monoclinic Ta1 Te6 Zr2 [C2/m], 2D form, 1-layer-thick film by MS1 -> work function 4.67 eV
rhombohedral P1 Se2 Ti2 [R-3m], 2D form, 3-layer stack by r²SCAN+D3(BJ) -> work function 5.44 eV
orthorhombic Mo2 Nb3 W3 [Immm], (100) slab, slab thickness = 9.0 Å by r²SCAN+D3(BJ)-ATM -> work function 4.57 eV
Cu2 La1, film, in (110) orientation,, ≈13 Å thick, Cu → Ag substitution at the outermost Cu sites by BEEF-vdW -> work function 3.64 eV
rhombohedral Nb4 Rh1 [R-3m], (11-20) slab, slab thickness = 9.1 Å by HSE06 -> work function 4.40 eV
LaGaAl3 [I4mm], (100) surface, 8.5 Å film by r²SCAN+rVV10+SOC -> work function 3.87 eV
hexagonal Al1 Au1 [P6_3/mcm], (0001) slab, slab thickness = 4.8 Å by vdW-DF2 (remark: doubtful) -> work function 4.83 eV
tetragonal Pt8 Sn1 [I4/mmm], (001) slab, slab thickness = 5.9 Å by PBEsol -> work function 5.54 eV
Y2PdGe2 [P4/mbm], (100) surface, 13.5 Å film by MS-B86bl -> work function 3.05 eV
MnFe3 [P63/mmc], (0001) surface, 7.8 Å film by PBEsol (remark: doubtful) -> work function 5.24 eV
hexagonal N2 W1 Zn1 [P6_3/mmc], (11-20) slab, slab thickness = 7.2 Å by PBEsol -> work function 3.96 eV
Al1 Ni2 Pt6, film, in (001) orientation,, around 8 Å in thickness, indices relative to the ordered structure's axes, outermost Pt exchanged for Ir by rMS-RPBEl (remark: doubtful) -> work function 5.06 eV